DFT results

With PBEsol ΔSCF on r2SCAN+rVV10 geometries, we obtain for a B atom (in BCl; bonded to Cl, and to 2 O of the surface) of the adsorbed product of the step O-H* + O-BCl2* → (O)2BCl* + HCl (earlier: BCl3 binds at O-H and loses Cl as HCl) on α-cristobalite SiO2(101) surface with 4.9 single silanol groups per nm² (adsorbed at a surface density of 0.61 × 10¹⁴ per cm²) (remark: its lab check passed, but had no case like this; the product may have lower forms) an EB(B 1s) (adsorbate-free surface E_vac = 0, calibrated to one experimental line) of 199.30 eV. With r2SCAN ΔSCF on r2SCAN+rVV10 geometries, we obtain for a B atom (in B2H5; bonded to 3 H and B, and to 3 W of the surface) of the adsorbed product of the step B2H6 → H* + B2H5* (B2H6 dissociates at its B-H bond) on adsorbate-free W (110) facet (adsorbed at a surface density of 0.88 × 10¹⁴ per cm²) (remark: its lab check passed, but had no case like this; the product may have lower forms) a binding energy of the B 1s photoemission line (zero at the Fermi level, calibrated using one measured line) of 189.63 eV. With PBEsol ΔSCF on r2SCAN+rVV10 geometries, we obtain for a B atom (bonded to 3 Cl, and to N of the surface) of intact adsorbed BCl3 on β-Si3N4 (10-10) surface without adsorbates (adsorbed at a surface density of 0.76 × 10¹⁴ per cm²) (remark: its lab check passed, but had no case like this; at best metastable, as a reacted form is lower; a bond of the surface opens; less sure, as electrons probably drifted into a level that the hole pulls down) an EB(B 1s) (adsorbate-free surface E_vac = 0, calibrated to one experimental line) of 200.15 eV. Calculations on a B atom (in BH3; bonded to 3 H, and to 2 Si of the surface) of reacted BH3 (inserted into a surface Si-Si bond) on Cl/Si(100)-(2×1) (1 ML, one Cl per dimer atom) (adsorbed at a surface density of 0.85 × 10¹⁴ per cm²) with r2SCAN ΔSCF on r2SCAN+rVV10 geometries (remark: its lab check passed, but had no case like this; other products may be lower) yield an EB(B 1s) (adsorbate-free surface E_vac = 0, calibrated to one experimental line) of 193.77 eV.